Relaxed structures from a DFT study of interstitial H near the interface of Al2O3 on Al0.25Ga0.75N(0001)

They can include metastable forms and reference structures, such as a clean host or a free molecule. Learned potentials proposed many of the starting structures, and made any amorphous part.

A periodic cell (Al71Ga56H5N75O79, charge +1), relaxed in r2SCAN:
286
Lattice="11.4785 0 0 -0.4415 11.47 0 -0.3357 -0.4538 23.5157" pbc="T T T"
N 3.507 0.889 0.013
N 5.602 3.169 0.05
N 2.537 3.982 0.078
N 7.878 5.473 0.084
N 0.816 10.076 0.059
N 0.368 1.659 0.226
N 8.759 2.376 0.192
N 4.721 6.282 0.207
N 6.938 8.573 0.179
N 3.958 9.322 0.244
N 6.55 0.149 0.315
N 1.749 7.057 0.274
N 10.076 7.802 0.301
N 9.134 10.894 0.323
N 10.967 4.728 0.419
Al 5.193 1.443 0.738
Ga 2.193 2.169 0.731
Ga 7.378 3.701 0.721
Ga 4.334 4.455 0.765
Ga 6.55 6.748 0.785
Al 3.499 7.57 0.847
Ga 2.579 10.616 0.761
Ga 10.972 11.307 0.821
Al 8.296 0.684 0.891
Ga 10.479 2.896 0.888
Ga 1.303 5.245 0.863
Ga 9.556 6.014 0.878
Ga 0.375 8.335 0.856
Ga 8.691 9.062 0.887
Al 5.679 9.819 0.858
N 5.18 1.38 2.674
N 2.16 2.158 2.704
N 7.409 3.709 2.706
N 4.319 4.474 2.721
N 6.531 6.78 2.737
N 3.403 7.549 2.732
N 5.669 9.876 2.743
N 2.56 10.658 2.718
N 8.247 0.661 2.766
N 10.52 2.932 2.797
N 1.262 5.288 2.794
N 9.617 6.003 2.808
N 0.404 8.289 2.794
N 8.738 9.069 2.805
N 10.958 11.351 2.759
Al 6.508 0.165 3.347
Al 3.452 0.919 3.342
Ga 5.642 3.18 3.33
Ga 0.386 1.665 3.396
Ga 8.726 2.446 3.398
Ga 2.564 3.955 3.372
Ga 10.961 4.731 3.416
Ga 7.832 5.487 3.386
Ga 4.756 6.271 3.355
Al 1.695 7.036 3.395
Ga 10.08 7.8 3.406
Ga 6.961 8.564 3.406
Ga 3.878 9.353 3.352
Ga 0.82 10.097 3.404
Ga 9.171 10.869 3.401
N 6.522 0.167 5.244
N 3.409 0.885 5.256
N 0.322 1.704 5.34
N 8.78 2.461 5.342
N 5.646 3.204 5.284
N 2.549 3.962 5.314
N 7.811 5.532 5.329
N 4.797 6.303 5.31
N 1.669 7.027 5.287
N 10.04 7.831 5.348
N 3.842 9.377 5.3
N 0.832 10.114 5.346
N 10.933 4.695 5.363
N 6.993 8.55 5.355
N 9.175 10.825 5.35
Ga 8.284 0.662 5.939
Ga 5.178 1.418 5.909
Ga 7.412 3.721 5.936
Ga 4.325 4.497 5.902
Ga 9.608 6.017 5.933
Al 6.53 6.797 5.916
Ga 3.434 7.573 5.924
Al 8.736 9.075 5.94
Ga 5.635 9.857 5.919
Al 2.555 10.622 5.931
Ga -0.086 -0.1 5.974
Ga 2.107 2.177 5.965
Al 10.507 2.944 5.963
Ga 1.229 5.245 5.966
Ga 0.353 8.318 5.951
N 4.269 4.49 7.839
N 6.53 6.802 7.801
N 8.751 9.091 7.831
N 2.567 10.601 7.829
N -0.057 -0.06 7.927
N 8.283 0.697 7.892
N 5.159 1.44 7.857
N 2.06 2.221 7.935
N 10.496 2.897 7.87
N 7.434 3.693 7.883
N 1.252 5.22 7.936
N 9.616 6.006 7.871
N 3.433 7.619 7.874
N 0.348 8.312 7.895
N 5.582 9.87 7.866
Ga 5.623 3.23 8.449
Ga 4.756 6.294 8.42
Ga 6.959 8.612 8.441
Ga 6.499 0.187 8.507
Ga 3.397 0.914 8.517
Al 0.329 1.681 8.546
Al 8.745 2.441 8.47
Al 2.572 3.964 8.486
Ga 10.905 4.714 8.51
Ga 7.837 5.519 8.471
Ga 1.678 7.049 8.511
Ga 10.056 7.788 8.509
Al 3.854 9.374 8.477
Ga 0.81 10.091 8.545
Ga 9.193 10.878 8.503
N 4.758 6.277 10.339
N 8.766 2.464 10.353
N 5.592 3.271 10.385
N 2.644 3.979 10.395
N 7.806 5.534 10.418
N 6.931 8.693 10.373
N 3.847 9.416 10.376
N 9.209 10.884 10.444
N 6.453 0.204 10.469
N 3.363 0.889 10.486
N 0.296 1.682 10.493
N 10.87 4.696 10.481
N 1.685 7.03 10.484
N 10.056 7.76 10.454
N 0.849 10.049 10.511
Ga 7.395 3.715 10.915
Ga 1.228 5.202 10.886
Ga 5.116 1.514 11.035
Al 10.449 2.929 11.037
Al 4.369 4.563 10.992
Ga 6.496 6.86 10.952
Ga 3.485 7.597 10.972
Ga 8.74 9.109 10.987
Al 5.592 9.904 10.984
Ga 8.274 0.68 11.066
Ga 2.077 2.226 11.059
Ga 0.333 8.261 11.14
Al 2.548 10.605 11.125
Ga -0.069 -0.179 11.18
Ga 9.533 6.011 11.168
H 8.31 0.678 12.598
O 1.157 5.004 12.721
O 6.58 7.328 12.721
O 5.339 9.894 12.726
O 7.314 3.375 12.75
O 4.705 4.765 12.761
O 3.845 7.477 12.78
O 9.046 8.978 12.81
O 4.709 2.032 12.855
O 10.395 2.984 12.865
O 2.592 10.825 12.931
O 1.849 2.417 12.981
O 8.993 6.121 13
O 0.22 7.898 13.043
O -0.256 10.744 12.987
Al 8.139 7.659 13.536
Al 5.662 3.398 13.617
Al 0.508 3.566 13.637
Al 8.747 2.864 13.728
Al 5.304 8.274 13.683
Al 3.951 6.035 13.81
Al 0.819 6.394 13.771
Al 4.179 10.713 13.817
Al 10.55 9.211 13.928
Al 3.292 2.173 13.99
Al 1.119 11.186 14.186
O 8.635 1.298 14.603
O -0.378 5.394 14.604
O 2.371 6.191 14.671
O 6.936 8.567 14.735
O 5.485 0.411 14.821
Al 9.316 5.722 14.782
O 4.099 3.538 14.864
O 5.076 6.772 14.916
O 4.23 9.295 14.858
O 9.002 3.967 15.036
O 9.583 7.635 14.96
O 0.375 0.807 15.057
O 3.017 0.757 15.064
O 6.638 2.924 15.081
O 0.749 9.684 15.116
O 9.441 10.207 15.103
Al 10.096 0.459 15.249
Al 6.994 1.106 15.424
O 0.839 3.374 15.369
O 7.498 5.865 15.511
Al 7.96 9.565 15.816
Al 6.485 7.245 15.993
Al 7.458 4.152 16.14
Al -0.131 4.772 16.318
Al 4.461 0.776 16.367
Al 2.317 6.381 16.436
O 7.238 11.035 16.394
Al 0.472 1.951 16.478
Al 4.018 9.032 16.547
Al 4.302 3.871 16.597
O 2.488 8.127 16.748
O 10.229 1.328 16.76
O 9.718 5.749 16.77
Al 0.986 9.17 16.766
O 0.708 6.159 16.933
Al 9.637 7.542 16.852
O 6.114 1.353 17.038
O 7.962 8.198 16.957
O 3.797 2.28 17.233
O 5.9 4.434 17.217
O 5.295 7.949 17.218
O 3.246 5.152 17.294
O 10.802 8.84 17.273
O 3.938 10.663 17.287
O -0.197 3.413 17.511
O 8.447 3.751 17.63
Al 7.137 0.304 17.923
Al 9.552 2.432 17.953
O 1.262 1.418 18.124
O 1.574 9.863 18.358
Al 9.014 5.334 18.451
O 8.445 1.14 18.662
O 9.697 7.218 18.81
Al 5.072 7.578 18.939
Al 3.59 2.284 19.001
Al 5.956 4.569 19.026
Al 10.244 9.213 18.96
Al 1.503 -0.069 19.135
Al 0.583 2.905 19.078
O 5.882 10.716 19.084
O 2.297 3.549 19.21
Al 2.933 5.259 19.224
O 8.655 10.055 19.188
Al 4.069 10.563 19.192
O -0.653 10.929 19.222
O 10.577 4.921 19.274
O 4.677 5.9 19.302
O 1.702 6.582 19.337
O 3.742 8.727 19.256
O 3.391 0.536 19.43
O 10.491 2.121 19.49
Al -0.176 6.623 19.546
Al 1.949 8.387 19.508
Al 9.81 0.399 19.552
O 5.031 3.153 19.602
O 7.561 5.149 19.582
Al 7.091 9.615 19.717
O 6.502 8.011 19.797
O 0.128 8.438 19.903
Al 10.568 4.391 20.926
O 1.59 -0.324 21.029
O 0.584 3.468 21.051
O 3.054 5.059 21.161
O 3.976 10.534 21.175
O 9.335 0.508 21.305
O 6.79 1.98 21.305
O 10.809 6.186 21.334
O 2.044 8.598 21.331
O 3.459 2.211 21.365
Al 5.327 2.864 21.508
O 9.006 3.764 21.483
O 5.829 4.697 21.481
O 7.242 9.673 21.489
Al 3.197 0.376 21.569
Al 7.617 5.053 21.554
O 8.034 6.835 21.606
O 4.828 7.559 21.588
O 10.038 9.147 21.606
Al 0.475 9.519 21.626
Al 2.251 3.562 21.7
Al 6.637 7.986 21.748
Al 8.407 2.009 21.821
Al 4.48 5.816 21.857
Al 3.671 8.92 21.894
Al 9.673 7.386 21.983
Al 8.77 10.36 22.019
H -0.012 1.203 22.721
H 6.25 -0.316 22.805
H 1.376 6.598 22.768
H 10.586 4.197 22.934

A periodic cell (Al71Ga56H5N75O79, charge +1), relaxed in r2SCAN:
286
Lattice="11.4785 0 0 -0.4415 11.47 0 -0.3357 -0.4538 23.5157" pbc="T T T"
N 3.483 0.901 0.015
N 5.577 3.202 0.046
N 2.522 4.012 0.116
N 10.919 4.81 0.123
N 0.792 10.105 0.063
N 0.34 1.7 0.202
N 8.704 2.428 0.152
N 4.708 6.303 0.231
N 6.915 8.596 0.201
N 6.528 0.182 0.314
N 1.717 7.09 0.278
N 10.025 7.851 0.336
N 3.939 9.337 0.255
N 9.106 10.933 0.333
N 7.814 5.524 0.48
Al 5.159 1.472 0.731
Ga 2.171 2.191 0.728
Ga 10.464 3.015 0.774
Ga 7.312 3.663 0.799
Ga 4.308 4.472 0.789
Ga 1.215 5.259 0.81
Ga 2.558 10.638 0.763
Ga 10.949 11.354 0.815
Al 8.277 0.729 0.886
Ga 9.641 6.04 0.926
Ga 6.451 6.852 0.927
Al 3.462 7.588 0.856
Ga 0.348 8.375 0.862
Ga 8.66 9.111 0.924
Al 5.652 9.859 0.866
N 5.16 1.407 2.674
N 2.142 2.179 2.7
N 10.502 2.982 2.718
N 4.305 4.502 2.743
N 3.381 7.57 2.74
N 2.542 10.679 2.721
N 8.232 0.695 2.762
N 7.383 3.721 2.756
N 1.227 5.312 2.76
N 9.617 6.03 2.841
N 6.492 6.829 2.835
N 0.38 8.319 2.798
N 8.713 9.101 2.833
N 5.651 9.907 2.751
N 10.939 11.382 2.754
Al 3.432 0.941 3.342
Al 6.492 0.198 3.35
Ga 0.358 1.706 3.365
Ga 8.731 2.474 3.394
Ga 5.613 3.197 3.361
Ga 2.535 3.983 3.356
Ga 10.953 4.747 3.422
Ga 7.819 5.513 3.405
Ga 4.716 6.293 3.402
Al 1.667 7.055 3.387
Ga 10.065 7.833 3.428
Ga 3.858 9.376 3.359
Ga 0.801 10.128 3.406
Ga 9.156 10.905 3.407
Ga 6.941 8.616 3.455
N 6.515 0.188 5.247
N 3.399 0.903 5.256
N 0.307 1.728 5.318
N 8.781 2.48 5.338
N 5.633 3.22 5.305
N 2.535 3.983 5.304
N 7.804 5.552 5.344
N 4.779 6.321 5.342
N 1.655 7.042 5.281
N 3.833 9.394 5.305
N 0.82 10.134 5.347
N 10.926 4.709 5.367
N 10.029 7.853 5.363
N 6.984 8.579 5.39
N 9.166 10.847 5.354
Ga 8.278 0.683 5.943
Ga 5.168 1.432 5.917
Ga 7.409 3.737 5.938
Ga 4.308 4.511 5.913
Ga 9.603 6.033 5.942
Al 6.521 6.817 5.93
Ga 3.416 7.592 5.934
Ga 5.622 9.882 5.935
Al 2.545 10.639 5.932
Ga 11.385 -0.076 5.97
Ga 2.093 2.196 5.952
Al 10.504 2.96 5.968
Ga 1.221 5.263 5.969
Ga 0.345 8.337 5.955
Al 8.73 9.1 5.958
N 4.268 4.499 7.845
N 6.531 6.814 7.812
N 8.753 9.106 7.846
N 2.565 10.61 7.828
N -0.059 -0.048 7.924
N 8.285 0.709 7.895
N 5.16 1.446 7.862
N 2.058 2.23 7.925
N 10.501 2.907 7.871
N 7.439 3.702 7.884
N 1.254 5.23 7.937
N 9.619 6.017 7.878
N 3.429 7.63 7.88
N 0.349 8.321 7.897
N 5.582 9.882 7.876
Ga 5.627 3.238 8.445
Ga 4.756 6.305 8.422
Ga 6.504 0.196 8.513
Ga 3.394 0.923 8.512
Al 0.332 1.69 8.547
Al 8.751 2.451 8.471
Al 2.573 3.97 8.485
Ga 10.909 4.723 8.514
Ga 7.839 5.529 8.475
Ga 1.679 7.058 8.518
Ga 10.059 7.799 8.517
Ga 6.96 8.623 8.453
Al 3.853 9.384 8.481
Ga 0.807 10.101 8.544
Ga 9.195 10.891 8.515
N 8.784 2.469 10.35
N 4.768 6.281 10.339
N 5.606 3.269 10.377
N 2.658 3.976 10.39
N 7.815 5.539 10.42
N 6.94 8.697 10.384
N 3.858 9.417 10.375
N 6.469 0.204 10.472
N 3.37 0.887 10.477
N 0.307 1.679 10.49
N 10.884 4.699 10.484
N 1.697 7.031 10.487
N 10.065 7.764 10.459
N 0.851 10.048 10.506
N 9.216 10.889 10.459
Ga 7.41 3.717 10.908
Ga 1.244 5.2 10.886
Ga 5.128 1.509 11.017
Al 10.468 2.929 11.04
Al 4.387 4.562 10.982
Ga 6.504 6.863 10.96
Ga 3.497 7.6 10.977
Ga 8.749 9.111 11.002
Al 5.599 9.907 10.994
Ga 8.284 0.691 11.07
Ga 2.087 2.225 11.055
Ga 0.343 8.26 11.144
Al 2.555 10.6 11.111
Ga -0.058 -0.182 11.191
Ga 9.546 6.012 11.166
H 8.323 0.721 12.606
O 7.344 3.353 12.734
O 4.759 4.76 12.741
O 1.209 4.983 12.716
O 6.598 7.33 12.729
O 5.344 9.9 12.733
O 4.742 1.995 12.836
O 3.877 7.474 12.781
O 9.067 8.963 12.824
O 10.428 2.963 12.864
O 2.595 10.783 12.906
O 1.869 2.401 12.976
O 9.016 6.113 12.996
O 0.247 7.873 13.044
O -0.244 10.722 12.996
Al 8.159 7.642 13.545
Al 5.695 3.366 13.591
Al 8.775 2.821 13.714
Al 0.535 3.559 13.655
Al 5.325 8.286 13.693
Al 4.003 6.025 13.795
Al 0.866 6.372 13.765
Al 4.172 10.728 13.829
Al 10.576 9.179 13.942
Al 3.32 2.134 13.956
Al 1.151 11.144 14.179
O 8.71 1.275 14.638
O -0.332 5.334 14.57
O 2.422 6.171 14.658
O 6.972 8.559 14.749
O 5.557 0.381 14.82
O 4.117 3.52 14.794
Al 9.364 5.696 14.762
O 5.107 6.767 14.925
O 4.243 9.297 14.864
O 3.111 0.675 14.994
O 6.681 2.882 15.048
O 9.024 3.95 14.999
O 9.634 7.605 14.964
O 0.461 0.796 15.063
O 0.774 9.644 15.121
O 9.487 10.187 15.122
Al 10.19 0.436 15.257
Al 7.054 1.077 15.432
O 0.891 3.346 15.395
O 7.546 5.856 15.514
Al 8.004 9.55 15.833
Al 6.524 7.233 15.999
Al 7.5 4.122 16.098
Al 4.52 0.747 16.345
Al -0.064 4.733 16.298
Al 2.369 6.361 16.421
O 7.267 11.007 16.416
Al 0.572 1.922 16.548
Al 4.287 3.847 16.513
Al 4.046 9.033 16.553
O 9.789 5.699 16.736
O 10.341 1.254 16.794
O 2.533 8.104 16.758
Al 1.014 9.127 16.772
O 0.755 6.142 16.883
Al 9.675 7.495 16.859
O 6.15 1.342 17.04
O 8.01 8.173 16.966
O 3.803 2.262 17.115
O 5.886 4.402 17.087
O 5.333 7.96 17.224
O 3.253 5.096 17.287
O 10.827 8.795 17.29
O 3.958 10.66 17.305
O -0.197 3.411 17.537
O 8.506 3.686 17.585
Al 7.156 0.285 17.935
Al 9.613 2.371 17.927
O 1.524 1.341 18.016
Al 9.139 5.252 18.384
O 1.573 9.816 18.376
O 8.482 1.111 18.647
Al 3.221 2.225 18.78
Al 5.808 4.552 18.843
O 9.726 7.097 18.807
Al 5.074 7.595 18.938
Al 10.285 9.233 18.951
Al 1.523 -0.08 19.117
O 5.906 10.693 19.1
O 2.094 3.598 19.235
Al 2.925 5.221 19.245
O 8.685 10.019 19.224
Al 4.084 10.572 19.219
O -0.636 10.944 19.19
Al 0.259 3.381 19.331
O 7.469 5.197 19.262
O 4.653 5.924 19.258
O 3.746 8.729 19.282
O 1.682 6.555 19.377
O 3.404 0.536 19.48
O 10.534 2.085 19.49
O 4.786 3.238 19.507
O 10.611 4.849 19.458
Al 1.941 8.365 19.527
Al 9.835 0.405 19.573
Al -0.197 6.578 19.668
Al 7.112 9.586 19.728
O 6.507 7.984 19.824
O 0.101 8.43 19.943
O 1.579 -0.337 21.027
Al 7.609 5.094 20.986
O 6.695 2.008 21.177
O 0.524 3.571 21.224
O 3.104 5.027 21.18
O 3.98 10.534 21.199
O 9.262 0.541 21.3
O 2.032 8.589 21.348
O 3.416 2.221 21.427
Al 5.223 2.884 21.381
O 8.846 3.861 21.443
O 10.789 6.292 21.438
Al 3.185 0.389 21.549
O 5.909 4.738 21.457
O 7.24 9.643 21.506
O 7.99 6.743 21.621
O 4.815 7.557 21.606
O 10.002 9.181 21.635
Al 0.463 9.522 21.631
Al 2.234 3.567 21.744
Al 10.562 4.492 21.729
Al 8.292 2.056 21.773
Al 6.605 7.974 21.773
Al 4.505 5.815 21.885
Al 3.656 8.925 21.904
Al 9.611 7.448 22.028
Al 8.738 10.397 22.03
H -0.003 1.223 22.695
H 6.214 -0.293 22.803
H 1.351 6.664 22.772
H 7.439 5.153 22.999

A periodic cell (Al71Ga56H5N75O79, charge -1), relaxed in r2SCAN:
286
Lattice="11.4785 0 0 -0.4415 11.47 0 -0.3357 -0.4538 23.5157" pbc="T T T"
N 3.498 0.887 0.017
N 5.575 3.183 0.045
N 2.526 3.997 0.125
N 7.821 5.52 0.103
N 0.795 10.076 0.067
N 8.69 2.405 0.221
N 10.948 4.823 0.208
N 4.695 6.295 0.226
N 6.9 8.601 0.208
N 6.528 0.161 0.33
N 0.398 1.632 0.267
N 1.73 7.08 0.29
N 10.027 7.842 0.342
N 3.935 9.332 0.267
N 9.105 10.919 0.345
Al 5.177 1.461 0.728
Ga 2.194 2.174 0.741
Ga 10.485 2.979 0.682
Ga 7.349 3.727 0.689
Ga 4.317 4.462 0.773
Ga 1.222 5.257 0.828
Ga 9.552 6.004 0.836
Ga 6.526 6.77 0.803
Ga 2.552 10.628 0.76
Ga 10.951 11.315 0.828
Al 8.274 0.727 0.891
Al 3.473 7.578 0.857
Ga 0.343 8.343 0.856
Ga 8.655 9.092 0.906
Al 5.651 9.843 0.873
N 5.164 1.393 2.68
N 2.155 2.168 2.72
N 10.515 2.961 2.704
N 7.385 3.731 2.709
N 4.307 4.489 2.738
N 3.384 7.561 2.747
N 2.541 10.669 2.729
N 8.23 0.675 2.777
N 1.24 5.302 2.782
N 9.598 6.015 2.795
N 6.505 6.803 2.761
N 0.384 8.301 2.804
N 8.712 9.087 2.829
N 5.646 9.894 2.762
N 10.938 11.358 2.774
Al 6.495 0.185 3.347
Al 3.438 0.93 3.344
Ga 0.354 1.698 3.348
Ga 8.736 2.477 3.338
Ga 5.633 3.193 3.325
Ga 2.542 3.972 3.355
Ga 10.939 4.732 3.37
Ga 7.817 5.502 3.368
Ga 4.738 6.282 3.36
Al 1.671 7.042 3.386
Ga 10.057 7.804 3.391
Ga 6.939 8.581 3.414
Ga 3.856 9.365 3.353
Ga 0.799 10.109 3.405
Ga 9.151 10.887 3.4
N 6.511 0.175 5.251
N 3.399 0.889 5.263
N 0.307 1.715 5.319
N 8.777 2.472 5.316
N 5.635 3.209 5.29
N 2.537 3.971 5.311
N 10.921 4.7 5.346
N 7.8 5.542 5.327
N 4.785 6.311 5.322
N 1.657 7.032 5.286
N 10.027 7.836 5.346
N 3.831 9.383 5.308
N 6.98 8.56 5.369
N 0.82 10.12 5.354
N 9.163 10.833 5.357
Ga 8.279 0.679 5.923
Ga 5.168 1.426 5.906
Ga 2.089 2.184 5.945
Al 10.497 2.952 5.943
Ga 7.41 3.727 5.915
Ga 4.313 4.502 5.895
Ga 9.6 6.019 5.919
Al 6.521 6.802 5.914
Ga 3.42 7.577 5.921
Ga 0.338 8.322 5.943
Al 8.726 9.082 5.937
Ga 5.624 9.865 5.918
Al 2.544 10.627 5.93
Ga 11.382 -0.086 5.96
Ga 1.212 5.248 5.951
N 4.265 4.49 7.838
N 6.527 6.803 7.804
N 8.747 9.091 7.834
N 2.562 10.601 7.831
N -0.063 -0.058 7.923
N 8.279 0.7 7.888
N 5.154 1.44 7.859
N 2.052 2.221 7.928
N 10.493 2.897 7.86
N 7.434 3.693 7.874
N 1.246 5.22 7.932
N 9.613 6.005 7.866
N 3.427 7.619 7.876
N 0.342 8.309 7.893
N 5.578 9.87 7.869
Ga 5.623 3.23 8.44
Ga 4.753 6.293 8.417
Ga 6.956 8.613 8.443
Ga 6.497 0.187 8.502
Ga 3.389 0.916 8.512
Al 0.324 1.682 8.542
Al 8.744 2.442 8.462
Al 2.567 3.963 8.479
Ga 10.901 4.712 8.505
Ga 7.835 5.517 8.467
Ga 1.673 7.047 8.509
Ga 10.052 7.785 8.509
Al 3.851 9.373 8.475
Ga 0.802 10.089 8.538
Ga 9.189 10.878 8.5
N 8.771 2.458 10.347
N 4.763 6.272 10.336
N 5.598 3.264 10.377
N 2.65 3.973 10.388
N 7.807 5.528 10.418
N 6.932 8.691 10.378
N 3.851 9.41 10.371
N 9.209 10.874 10.447
N 6.454 0.199 10.465
N 3.361 0.882 10.482
N 0.296 1.673 10.492
N 10.871 4.687 10.478
N 1.69 7.023 10.483
N 10.057 7.75 10.457
N 0.847 10.037 10.502
Ga 7.4 3.707 10.916
Ga 1.231 5.193 10.887
Ga 5.117 1.507 11.03
Al 10.452 2.921 11.046
Al 4.378 4.554 10.986
Ga 6.499 6.856 10.96
Ga 3.491 7.593 10.973
Ga 8.742 9.098 11.003
Al 5.591 9.902 10.992
Ga 8.274 0.676 11.064
Ga 2.077 2.222 11.064
Ga 0.335 8.249 11.149
Al 2.547 10.593 11.114
Ga -0.066 -0.194 11.185
Ga 9.536 5.999 11.177
H 8.303 0.672 12.596
O 7.326 3.352 12.746
O 4.739 4.757 12.747
O 1.165 4.982 12.713
O 6.599 7.33 12.726
O 5.339 9.903 12.732
O 4.721 2.015 12.846
O 3.881 7.479 12.773
O 9.063 8.945 12.822
O 10.396 2.963 12.867
O 2.587 10.776 12.91
O 1.861 2.416 12.976
O 9.002 6.09 13.007
O 0.232 7.86 13.047
O -0.249 10.701 12.981
Al 5.681 3.374 13.627
Al 8.159 7.628 13.56
Al 8.748 2.835 13.746
Al 0.502 3.562 13.668
Al 5.329 8.287 13.7
Al 3.993 6.032 13.794
Al 0.831 6.358 13.786
Al 4.164 10.727 13.834
Al 3.3 2.16 13.986
Al 10.568 9.171 13.956
Al 1.13 11.146 14.185
O 8.671 1.259 14.606
O -0.369 5.309 14.574
O 2.411 6.168 14.634
O 6.966 8.552 14.75
O 5.53 0.398 14.819
O 4.134 3.526 14.836
Al 9.334 5.684 14.804
O 5.103 6.767 14.915
O 4.247 9.298 14.865
O 3.082 0.689 15
O 0.421 0.799 15.024
O 9.615 7.591 14.973
O 6.681 2.897 15.078
O 9.018 3.932 15.05
O 0.743 9.643 15.121
O 9.467 10.183 15.113
Al 10.155 0.438 15.245
Al 7.035 1.073 15.439
O 0.89 3.342 15.386
O 7.518 5.837 15.504
Al 7.999 9.533 15.85
Al 6.514 7.222 16.012
Al 7.49 4.124 16.177
Al -0.103 4.732 16.326
Al 4.499 0.758 16.367
Al 2.357 6.366 16.402
O 7.25 10.996 16.407
Al 0.554 1.91 16.537
Al 4.322 3.864 16.575
Al 4.032 9.032 16.558
O 2.517 8.109 16.72
O 10.295 1.288 16.751
O 9.744 5.686 16.789
O 0.728 6.174 16.809
Al 0.985 9.113 16.779
Al 9.662 7.467 16.906
O 6.147 1.333 17.039
O 7.989 8.141 16.961
O 3.817 2.271 17.155
O 5.91 4.418 17.196
O 5.313 7.948 17.216
O 3.251 5.124 17.266
O 10.801 8.786 17.295
O 3.943 10.66 17.297
O -0.185 3.389 17.521
O 8.481 3.698 17.662
Al 7.163 0.286 17.938
O 1.483 1.257 17.938
Al 9.617 2.383 17.945
O 1.561 9.794 18.371
Al 9.067 5.255 18.544
O 8.499 1.099 18.629
Al 3.355 2.253 18.87
O 9.72 7.138 18.853
Al 5.058 7.581 18.939
Al 5.889 4.562 19.014
Al 10.247 9.173 18.984
Al 1.496 -0.09 19.089
O 5.883 10.722 19.098
O 2.142 3.577 19.171
Al 2.908 5.232 19.238
O 8.65 9.99 19.174
Al 4.069 10.563 19.218
O -0.653 10.893 19.2
Al 0.284 3.39 19.322
O 4.632 5.914 19.269
O 1.667 6.557 19.341
O 3.727 8.723 19.257
O 10.656 4.861 19.373
O 3.398 0.529 19.469
O 10.566 2.067 19.471
O 4.866 3.169 19.542
O 7.483 5.213 19.505
Al 1.925 8.356 19.533
Al 9.839 0.385 19.573
Al -0.209 6.54 19.729
Al 7.088 9.621 19.746
O 6.46 8.033 19.82
O 0.104 8.412 19.97
O 1.58 -0.35 21.018
O 0.605 3.637 21.161
O 3.048 5.054 21.164
O 3.971 10.526 21.194
O 9.248 0.449 21.257
O 6.855 2.083 21.282
O 3.427 2.213 21.41
Al 5.32 2.856 21.441
O 8.84 3.962 21.418
O 5.776 4.715 21.433
O 2.035 8.579 21.352
Al 3.175 0.384 21.545
Al 7.542 5.131 21.483
O 10.776 6.213 21.464
O 7.198 9.684 21.517
O 7.983 6.89 21.615
O 4.797 7.561 21.612
O 9.999 9.165 21.634
Al 0.45 9.51 21.625
Al 8.537 2.128 21.815
Al 2.26 3.569 21.754
Al 10.547 4.28 21.829
Al 6.591 8.014 21.774
Al 4.449 5.821 21.877
Al 3.649 8.925 21.916
Al 9.625 7.416 22.024
Al 8.729 10.372 22.039
H 10.249 2.431 22.142
H 6.241 -0.307 22.82
H 0.015 1.186 22.762
H 1.346 6.631 22.785
